- monoclinic BTe4Zr4 (C2/m): HSE06 (remark: doubtful: it includes the strain energy of another functional's geometry) formation energy -1.07 eV per atom
- monoclinic strontium calcium uranium oxide (SrCaU2O8) (P2/m), Cl_O defect (site 2 of 4), 1 in 16: PBEsol+U net spin moment of the cell 1 μB, largest spin moment on one atom 0.454 μB
- orthorhombic lead tin telluride (PbSn2Te3) (Immm), (1 0 0) facet, 9.0 Å film: r2SCAN ionization energy 4.63 eV
- monoclinic strontium tin oxide (Sr2Sn3O8) (C2/m), S_O defect (site 2 of 3), 1 in 16: SCAN+rVV10 calculated widest gap near the Fermi level 2.614 eV, calculated gap between filled and empty levels 2.614 eV
- monoclinic magnesium mercury zinc sulfide (MgHgZn2S4) (Cm): PBEsol bulk modulus 66 GPa
- TaWO4 (Cm), sheet, 2 layers: HISS calculated band gap 0.00 eV
- monoclinic Pt2Se5TeZr (Cm), freestanding sheet, 1 layer: r2SCAN+D3(BJ) cleavage energy 0.37 J/m²
- monoclinic Ti-Ta-W-Mo compound Ti2TaW2Mo4 (C2/m), (0 0 1) facet, 20.1 Å film: HSE06 work function 4.65 eV